Calculated properties

α-cristobalite SiO2(101) with a single-silanol density of 4.9 nm⁻², band of the Si-O stretch of O bonded to Hf and Si (mixed with the Hf-O stretch of O bonded to Hf and Si; one mode per cell) at the reacting site after the step O-HfBr3* + H2O → O-HfBr2(OH)* + HBr (earlier: HfBr4 binds at O-H and loses Br as HBr), computational cell 1.6 nm² in area; rev-vdW-DF2 (remark: not checked against measurements; the product may have lower forms); infrared intensity (per cell, field normal to the surface) 340 km/mol